Calculated properties

an O vacancy with added F near the interface of amorphous HfO2 on amorphous InGaZnO4, 6.3 Å into the amorphous InGaZnO4 from interface 1 / HSE06 (remark: one site in one model; a nearby site is lower; a lower state of another sort isn't counted; a lower structure may be missing; not checked against measurements) / binding energy (positive if bound) relative to interstitial F 5.0 Å into the amorphous InGaZnO4, Fermi level at the VBM of amorphous InGaZnO4: 1.91 eV / EB, positive when bound, relative to interstitial F 5.0 Å deep in amorphous InGaZnO4, EF at the centre of the amorphous InGaZnO4 gap: 1.91 eV